DFT results

H interstitial in 2:1:1 (In:Ga:Zn) amorphous In-Ga-Zn oxide, charge state q = +1, hydroxyl with r(O–Ga) = 1.87, 1.94 Å and r(H···O) = 1.58 Å to the next O | DFT-r2SCAN (remark: a learned potential made the glass; this method's wavenumbers just missed their lab check) | harmonic O-H stretching frequency 2872 cm-1 | O-H bond length 1.007 angstrom | Bader charge of the hydrogen atom 0.63 e
an O vacancy near the interface of amorphous HfO2 on amorphous In3GaZn2O8, 2.9 Å into the amorphous In3GaZn2O8 from interface 1, total charge 0, reaction: the O vacancy + H2 → 2 H on its cations | DFT-HSE06 (remark: one path at one site in one model; not checked against measurements) | TS energy referenced to the separated reactants, neutral site and gas-phase H₂ 2.21 eV | E_FS − E(site⁰) − E(H₂, gas) 0.97 eV
fluorinated wurtzite ZnO(10-10), with 11.9 F per nm², surface Zn atom (bonded to 2 O and 2 F, and to Cl of the adsorbate; 2.7 Å below the adsorbate-free surface's top heavy atom) beside reacted MoO2Cl2 (split into ClMoO2 (on F, O and Zn) and Cl (on Zn)), at a coverage of 0.75/nm² | PBEsol ΔSCF on r²SCAN+rVV10 geometries (remark: its lab check passed, but had no case like this; the surface is metastable, as it has a lower form; other products may be lower) | ΔE_B(Zn 2p3/2) relative to the substrate line 0.66 eV
α-cristobalite SiO2(101) with 4.9 single silanols per nm², band of the bend of OH bonded to Si (mixed with the motion of the slab's own bonds; Si-O stretch of OH bonded to Si; 2 modes per cell) at the reacting site before the step O-H* + GaMe3 → O-GaMe2* + CH4, 1.6 nm² cell | r²SCAN+rVV10 (remark: such values missed their lab check in r2SCAN+rVV10) | intensity-weighted centroid of the harmonic frequencies 982 cm-1 | harmonic wavenumber ν̃ of the deuterated analogue (D instead of H) 770 cm-1
a free-standing (011) film of 3 cation layers cut from non-polar orthorhombic (Pbcn) Hf0.5Zr0.5O2, indexed on a 4.9 × 5.7 × 5.2 Å cell, Hf and Zr in alternate planes, bare | r²SCAN+rVV10 (remark: this method missed its lab check; it may have no barrier to the lower form; only metastable) | interlayer relaxation between cation layers 1 and 2 relative to the bulk (numbered from the surface with the higher vacuum level) -8.3 % | interlayer relaxation between cation layers 2 and 3 relative to the bulk (numbered from the surface with the higher vacuum level) -8.2 %
4H-silicon carbide, complex of phosphorus incorporated on the silicon sublattice and fluorine incorporated on the carbon sublattice, global-minimum configuration found for each charge state | DFT-r2SCAN (remark: not checked against measurements) | lowest diagonal component of the elastic dipole tensor in its principal axes, for charge state +1 and a Fermi level at the valence band edge (positive if it swells the crystal) 0.1 eV | middle of the three eigenvalues of the elastic dipole P, charge state q = +1, Fermi level pinned at the VBM, P > 0 for expansion 8.9 eV | largest eigenvalue of the defect force-dipole tensor at charge +1, with the Fermi level at the valence band edge (positive when the defect expands the lattice) 16.1 eV
InP (indium phosphide), niobium incorporated on the indium sublattice | DD-RSH-CAM | minimum stable charge q_min 0.00 e
Si (silicon), complex of a nitrogen interstitial and substitutional arsenic, charge +1, spin 1/2, about C1 symmetry, nucleus: Si with 4 Si at 2.36 to 2.45 Å, 5.67 Å from the atom with the most spin | PBEsol on HSE06 geometries (remark: this charge is never the stable one) | atomic spin population (Voronoi partitioning) 0.056 electrons
amorphous InGaZnO₄ cooled from the melt at 3 K/ps, O atom (of a hydroxyl; neighbours Zn at 2.04 Å (which has 5 O), Ga at 2.06 Å (5 O), Zn at 2.15 Å (6 O); H at 0.972 Å; 0.97 Å from the defect) at interstitial H (charge -1; as a hydroxyl; nearest metals Zn at 2.5 Å, Zn at 2.6 Å, Ga at 2.7 Å, Zn at 2.8 Å and Ga at 3.2 Å) | HSE06 ΔSCF on r²SCAN geometries (remark: a learned potential made the glass; metals trap two of the electrons, and in HSE06 such forms are almost never as stable as charge +1; includes a lasting rearrangement of the glass; without the cell's charged background, about 0.2 eV higher per unit of positive charge) | O 1s binding energy relative to the average for oxygen in the defect-free film 1.22 eV
HfO2 (P42/nmc), Y on Hf's site, with the pure elements as reservoirs | r²SCAN with HSE06 band edges (remark: not checked against measurements) | formation energy (E_F = E_g/2) 0.29 eV | q minimizing the formation energy E_f(q) at E_F = E_g/2 above the VBM -1 e
thermally activated ALD of ruthenium on Ru(0001) using Ru(C5H5)(CO)2(CH3)/O₂/CH₃OH cycles, doses: 10 Pa for 2 s then 100 Pa for 10 s then 100 Pa for 10 s, with 5 s purges | a mean-field microkinetic model on optB88-vdW//rev-vdW-DF2 (worse than guessing on published processes) (remark: this model missed its lab check; the model has no sink for the precursor's carbon, so any that stays limits growth; near this end, the cycles swing, perhaps falsely, and their mean is taken) | bottom of the ALD process temperature window, scan of 50–400 °C 225 °C
gaseous NbO(NH2)2⁻, singlet, anion of: diamidooxoniobium | ωB97X-D3(BJ) | zero-point vibrational energy (ZPVE) 1.398 eV | lowest harmonic vibrational frequency 113 cm-1 | maximum harmonic vibrational wavenumber 3672 cm-1
SiO2 on Si(001) (model 4), Si dangling bond (backed by three Si, a model of the Pb1 centre) near the interface, 0.8 Å into the Si from interface 2 | DFT-r2SCAN (remark: one site in one model; the same calculation in HSE06 failed its lab check) | U_eff = E(q+1) + E(q−1) − 2E(q) at q = 0 1.08 eV
single ruthenium atom adsorbed on the silicon-terminated (210) face of RuSi in the CsCl structure, bulk-truncated surface, most stable termination | DFT-r2SCAN (remark: not checked against measurements; uses lower magnetic states in which it wasn't relaxed; this ideal face wouldn't be stable in equilibrium) | attempt frequency ν_0 (Vineyard) along [001] 8.1 THz | magnitude of the imaginary frequency at the saddle point, along [001] 2.0 THz
SiFI₃* → SiI₃* + F* on the Si-terminated Mo₃Si(110) surface | harmonic transition-state theory on r²SCAN+rVV10//rev-vdW-DF2 (remark: the same calculation in rev-vdW-DF2 missed its lab check on barriers) | log10(k_f/s⁻¹) at 200 °C -6.1 | log10(k_f/s⁻¹) at 300 °C -2.7 | log10(k_f/s⁻¹) at 400 °C -0.3 | log10 of the reverse rate constant in s⁻¹ at 300 °C, per site at unit coverages -2.8 | log10 of the reactive uptake coefficient per gas-surface collision at T = 300 °C -0.7
Cu₂O (cuprous oxide) (Pn3̄m), complex of a hydrogen interstitial and a hydrogen interstitial, charge 0, C1 symmetry, local vibrational mode: the 5th highest of 6 found about its light atoms, a bend or wag of H across its bonds to Cu and Cu | DFT-r2SCAN (remark: the structure may be metastable in r2SCAN; the defect has a further local mode, which wasn't calculated) | fractional contribution to the mode kinetic energy from the defect's hydrogen closest to copper 0.82 | fraction of the mode's kinetic energy on one O atom 0.98 Å from the defect H atom 0.13 | angular deviation of the atomic motion from ⟨111⟩ for the defect H with the shortest H–Cu distance 19 deg